Calculated properties

When Nb$_{Ca}$ in calcium difluoride (CaF$_2$) [Fm-3m] is calculated with r²SCAN with HSE06 band edges (remark: less sure for a partly filled d or f shell; the host's gap may be too narrow), the transition level ε(2+/+) measured from the VBM is 4.43 eV, the transition level ε(2+/+) measured down from the CBM is 5.02 eV, the transition level ε(+/0) measured from the VBM is 8.06 eV, the transition level ε(+/0) measured down from the CBM is 1.38 eV, the transition level ε(0/-) measured from the VBM is 9.02 eV and the transition level ε(0/-) measured down from the CBM is 0.42 eV. We ran RPBE//r²SCAN+rVV10 on the reaction PH2C(CH3)3(g) → PH2* + C(CH3)3* (dissociative adsorption; the two halves go to the two atoms of one dimer) at whichever two nearby dimer atoms give the lowest path (bare Ge and bare Ge) on clean Ge(001)-2×1 (2.56 nm² cell) (remark: not checked against measurements) and found that its E$_{ads}$ before reaction (negative = bound) is -0.47 eV and its reaction energy ΔE, separated reactants → product is -0.78 eV. We ran r²SCAN+rVV10//rev-vdW-DF2 on Ni(CH$_2$CHCH$_2$)$_2$ adsorbed on the Ni-precovered (22.4 nm⁻²), Al/Ni-terminated (110) surface of NiAl (cell cross-section 0.94 nm^2) (remark: the same calculation in rev-vdW-DF2 missed its lab check on clean surfaces; the surface itself rearranges; may include the slab's own magnetism; the layer rearranges into a higher form than its reference, and a lower one may exist; an adsorbed state may be short-lived) and found that its surface binding energy of the adsorbate, E$_b$ (negative if bound) is -3.59 eV. We ran DD-PBE0 on HSE06 geometries on the C$_{Al}$–Mg$_{Al}$ complex in α-aluminium oxide (charge -1, spin 1/2, about C1 symmetry, nucleus: Al with 6 O at 1.83 to 2.08 Å, 3.14 Å from the atom with the most spin) (remark: the isotropic part lacks core polarization) and found that its isotropic component of the aluminum-27 hyperfine interaction is 13.3 MHz and its ²⁷Al dipolar hyperfine coupling b (A$_∥$ = a$_{iso}$ + 2b) is 1.41 MHz. We ran binary-encounter-Bethe (BEB) theory on Hartree-Fock orbitals with an ωB97M-V threshold on gaseous Se(OEt) (name: ethoxoselenium) (remark: this method missed its lab check) and found that its total electron ionization (EI) cross-section maximum is 10.5 Å². We ran r²SCAN+rVV10//rev-vdW-DF2 on COOH adsorbed on the (10-15) surface of ruthenium precovered with 0.6 p-cymene per nm² (1.69 nm² cell, cymene: p-cymene) (remark: the same calculation in rev-vdW-DF2 missed its lab check on clean surfaces; the search may have missed a lower arrangement of the layer) and found that its formation energy (gas-phase references: H$_2$O, CH$_4$, H$_2$) is 0.80 eV. When an O atom (bonded to 1 Zn at 1.88 Å, 1 Ga at 1.92 Å and 1 In at 2.05 Å; 1.7 Å from the defect's centre; 5.9 Å into the amorphous In3GaZn2O8 from the interface) at an O vacancy (charge +2; 6.8 Å into the amorphous In3GaZn2O8 from the interface) in a stack of all-amorphous Al$_2$O$_3$-on-In$_3$GaZn$_2$O$_8$ stack is calculated with PBEsol ΔSCF on HSE06 geometries (remark: atoms' shifts narrowly missed their lab check; one small model of the interface; includes a wider rearrangement of the stack; an unsure alignment), the O 1s XPS peak shift toward higher binding energy from the average position inside the amorphous In$_3$GaZn$_2$O$_8$ before the defect is introduced is 0.18 eV, the O 1s binding energy shift due to initial-state effects, relative to the line averaged over the interior of the amorphous In$_3$GaZn$_2$O$_8$ before the defect is introduced is 0.11 eV and the final-state contribution to the O 1s core-level shift relative to the mean line inside defect-free amorphous In$_3$GaZn$_2$O$_8$ is 0.07 eV. When the reaction Zr* + F* + HNMe2(g) → Zr(NMe2)* + HF(g) at a top Zr atom (originally bonded to 6 F; already out on the surface, 6.4 Å from its lattice site) on F-covered monoclinic ZrO$_2$(-111), 18.0 F atoms/nm² (restructured surface, 1.33 nm² supercell) is calculated with HSE06-D3(BJ)//r²SCAN+rVV10 (remark: not checked against measurements; includes a rearrangement of the surface; the surface has many rebuilt forms, and lower ones may exist; the surface is metastable, as it has a lower form), the ligand-uptake reaction energy is 0.72 eV. We ran r²SCAN+rVV10 on the GaN(10-10) surface carrying 6.1 adsorbed hydrogen atoms per nm², with no adsorbates beforehand (0.99 nm^2 surface supercell) and found that its number of broken back bonds per cell is 0. When F on O's site next to Zr on La's site in hexagonal La2O3 [P-3m1] (in its lowest form at each charge) is calculated with r2SCAN (remark: not checked against measurements), the V$_{rel}$ (q = +2, E$_F$ = VBM) is -2.6 Å^3, the defect relaxation volume in charge state +2 at E$_F$ = E$_{CBM}$ is -2.0 Å^3, the gradient of formation energy against tensile biaxial strain, (001) plane, charge +2, p-type limit (E$_F$ at VBM) is 132 meV/%, the strain sensitivity of the defect formation energy under [100] uniaxial tensile stress, signed minimum over orientations (q = +2, Fermi level at VBM) is -8 meV/% and the formation energy change per unit tensile strain under [100] uniaxial stress, highest value over orientations, q = +2, E$_F$ at the valence band maximum is 44 meV/%. When an O atom (bonded to 1 In, 1 Ga and 1 Zn; 2.93 Å from the defect) at an O vacancy holding one H (charge +1; as H on metal; the missing O was bonded to 2 Ga and 1 Zn; nearest metals Ga at 1.8 Å, Ga at 1.8 Å, Zn at 2.6 Å, Zn at 3.2 Å and Ga at 3.4 Å) in amorphous oxide with a metal composition of In:Ga:Zn = 1:3:6 is calculated with LAK on r²SCAN geometries (remark: such values missed their lab check; a learned potential made the glass), the electric quadrupole coupling constant C_Q of the O-17 nucleus is 4.42 MHz. We ran r2SCAN on Si dangling-bond defect of the Si_2O≡Si type near the interface of HfSiO$_4$ on Si(001) (0.6 Å into the Si from interface 2, the lower (001) face of Si against HfSiO4, total charge 0, reaction: Si-H + H′2 → Si-H′ + HH′) (remark: one path at one site in one model; the same calculation in HSE06 missed its lab check) and found that its energy of the initial state with respect to a lone neutral passivated site and a free H$_2$ molecule is 0.15 eV, its TS energy vs. isolated neutral passivated site + H$_2$(g) is 2.19 eV and its energy of the final state with respect to the neutral passivated site alone and a free H$_2$ molecule is 0.14 eV. When the nearest metal to an H on metal at an O vacancy holding two H (charge 0) in amorphous InZnO_x (In/Zn = 5/1) is calculated with LAK ΔSCF on r²SCAN geometries (remark: not checked against measurements; a learned potential made the glass; some sites aren't minima in HSE06; some sites include a lasting rearrangement of the glass), the In 3d binding energy minus its mean value in the defect-free film (averaged over 12 In sites) is 0.13 eV, the minimum In 3d core-level shift (CLS) across 12 In sites, referenced to the mean In binding energy in the defect-free film is -0.09 eV, the In 3d binding energy minus its mean over In atoms in the defect-free film, highest of 12 sites where the atom in question is In is 0.42 eV, the In 3d ΔBE spread (1σ over the 12 selected sites that are In) is 0.16 eV, the relative In 3d binding energy (In mean in the defect-free film set to zero), mean across the 6 sites with 4 O + 1 H coordination is 0.19 eV and the relative In 3d binding energy (In mean in the defect-free film set to zero), mean across the 3 sites with 5 O + 1 H coordination is 0.07 eV. When polar orthorhombic (Pca21) HfO$_2$ with Sc on 9.38% of the cation sites and V on 9.38% of the cation sites (zero stress, single Hf$_{26}$Sc$_3$V$_3$O$_{64}$ SQS, single domain, axis 1 ∥ long axis, axis 3 ∥ P (fluorite reference)) is calculated with HSE06 (remark: not checked against measurements; uncertain, as one strain is very soft), the piezoelectric coefficient d$_{31}$ is -4.7 pm/V, the piezoelectric coefficient d$_{32}$ is -0.7 pm/V, the piezoelectric coefficient d$_{15}$ is -13.3 pm/V and the piezoelectric coefficient d$_{24}$ is -1.2 pm/V. When the O atom (of those within 4 Å) whose 1s level changes most at an O vacancy (charge 0) in a-InGaZnO$_4$ (cooling rate 3 K/ps) is calculated with LAK with a full core hole on r²SCAN geometries (remark: such values missed their lab check; a learned potential made the glass; some sites may ionize in a larger cell; some sites include a lasting rearrangement of the glass), the 1σ width of the distribution of O K-edge absorption centroid shifts over 31 sites is 0.21 eV, the defect-induced shift of the O K-edge XANES centroid for the same atom (mean of the 5 sites with 1 In + 2 Ga coordination) is 0.09 eV and the centroid shift of the O K-edge X-ray absorption, same atom with versus without the defect, mean over 6 sites bonded to 1 In, 1 Ga and 1 Zn is -0.07 eV. We ran RPBE ΔSCF on r²SCAN+rVV10 geometries on a surface Co atom (bonded to 9 Co, and to Br of the adsorbate; level with the adsorbate-free surface's top heavy atom; one of 6 alike) beside intact adsorbed HfBr4 on bare Co(0001) surface (surface coverage 1.19 nm⁻²) (remark: its lab check passed, but had no case like this; its calibration, in a metal, may not carry over; about the mean of a spin-split line) and found that its Co 2p3/2 binding energy (referenced to the Fermi level, calibrated to one measured line) is 778.09 eV.